ωB97X-D3(BJ) predicts that gaseous Ga(SiCl2CH3)(CH3)2 has an electric dipole magnitude of 2.80 D.

HSE06 on r²SCAN geometries predicts that a Zn atom (bonded to 4 O; 3.92 Å from the defect) at interstitial H (charge -1; as a hydroxyl; nearest metals Zn at 2.3 Å, Zn at 2.4 Å, In at 2.5 Å, Zn at 2.8 Å and Zn at 3.1 Å) in amorphous In-Ga-Zn oxide (In:Ga:Zn = 1:1:2) (remark: such values missed their lab check; a learned potential made the glass; metals trap two of the electrons, and in HSE06 such forms are almost never as stable as charge +1; the sign means little, as η is near 1) has an electric quadrupole interaction constant C_Q(⁶⁷Zn) of -17.7 MHz.

r²SCAN+rVV10 gives wz-GaN:Ca,Si with 16.7% Ca and 16.7% Si as percentages of all cation sites ((0001) film, biaxial strain ε = +2%, one quasi-random cation arrangement in a Ga₃₂Ca₈Si₈N₄₈ cell) (remark: not checked against measurements) an open-circuit LA velocity along c, vL^D of 7.48 km/s.

r²SCAN on r²SCAN+rVV10 geometries predicts that a Mo atom (in Cl3MoO; bonded to O and 3 Cl, and to 3 Mo of the surface) of the adsorbed product of the step MoOCl4 → MoOCl3* + Cl* on bare Mo(110) (coverage 0.89 per nm²) (remark: the product may have lower forms) has a Bader atomic charge q(Mo) in the electronic ground state of 1.30 e, a Bader charge of Mo with the core hole (hole charge included) of 0.93 e and a Bader electrons gained by the adsorbate upon core-hole creation (overestimates the charge transfer) of 1.18.

rev-vdW-DF2 gives B(ads) on NiSi(111), Ni/Si-terminated a total net Bader charge summed over the adsorbate atoms of -0.99 e, an adsorbate-induced work function change, one adsorbate per 1.16 nm² of 0.02 eV and a top harmonic vibrational frequency of the adsorbed species of 601 cm-1.

transition-state theory on rev-vdW-DF2//r²SCAN+rVV10 predicts that methoxo(methyl)bis(methylcyclopentadienyl)hafnium adsorbed on a full inhibitor layer of acetylacetone (enol) (bound by Hacac + NH2* → C5H7O2* + NH3; 3.4 per nm²) on a-Si₃N₄ slab terminated by NH₂ (4.3 nm⁻²) and NH (4.3 nm⁻²) (1.16 nm² supercell, gas pressure 10 Pa) (remark: not checked against measurements; one patch of a glass that a learned potential made; the slab has a lower form; with estimated vibrations) has a log₁₀ of the equilibrium fractional surface coverage of the undissociated molecule at 250 °C, reactions excluded of -8.8.

r²SCAN ΔSCF on r²SCAN+rVV10 geometries gives a surface O atom (bonded to Si, and to Hf of the adsorbate; 0.3 Å below the adsorbate-free surface's top heavy atom) beside the adsorbed product of the step O-Hf(NEt2)3* → O-Hf(NHEt)(NEt2)2* + CH2=CH2 (earlier: Hf(NEt2)4 binds at O-H and loses NEt2 as HNEt2) on silanol-terminated SiO₂ (α-cristobalite, (101) face) with 4.9 single ≡Si–OH sites per nm² (θ = 0.61 nm⁻²) (remark: its lab check passed, but had no case like this; the product may have lower forms) an EB(O 1s) (adsorbate-free surface E_vac = 0, calibrated to one experimental line) of 536.33 eV, a ΔBE(O 1s) vs. the substrate peak of -1.64 eV, an O 1s initial-state shift vs. the substrate line of -0.95 eV and a final-state term of ΔEB(O 1s) relative to the substrate peak of -0.69 eV.

RPBE//rev-vdW-DF2 gives Si-terminated IrSi(011) slab (axes b < a < c) carrying adsorbed PF₃ (remark: the same calculation in rev-vdW-DF2 missed its lab check) a binding energy to the surface (negative if bound) of -0.71 eV and a formation energy relative to HF(g), PH₃(g) and H₂(g) of -1.72 eV.

harmonic transition-state theory on optB88-vdW//rev-vdW-DF2 gives the reaction Al(C2H5)(EtCp)* → Al(C2H5)* + (EtCp)* on Al/Ni-terminated NiAl(110) (remark: the same calculation in rev-vdW-DF2 missed its lab check on barriers) a log10 of the forward rate constant in s⁻¹ at 200 °C of 7.9, a log10 of the forward rate constant in s⁻¹ at 300 °C of 8.7, a log10 of the forward rate constant in s⁻¹ at 400 °C of 9.2 and a log10 of the reverse rate constant in s⁻¹ at 300 °C, per site at unit coverages of 10.2.

PBEsol on HSE06 geometries gives the mean line of the regular Hf atoms inside the amorphous HfO2 in a stack of HfO2/SiO2 on Si(001) (model 2) (remark: one small model of the interface; the frozen core made Hf's shifts 21% too large in test molecules) a standard deviation of per-atom Hf 4f shifts in the initial-state approximation of 0.25 eV.

CCSD(T) with measured sublimation enthalpies predicts that the reaction Ru(C6H6)(tmm)(g) + 8 O3(g) → Ru(s) + C6H6(g) + 4 CO2(g) + 3 H2(g) + 8 O2(g) (tmm: trimethylenemethane) has a ΔH(298 K) of reaction of -30.29 eV.

RPBE//rev-vdW-DF2 predicts that the SiFI* → SiF* + I* step on the Ni-terminated δ-Ni₂Si(100) slab (axes b < a < c) (remark: an adsorbate has partly split; the saddle is mainly another motion than the bond's breaking) has an energy barrier for the surface reaction from the adsorbed initial state of 0.27 eV.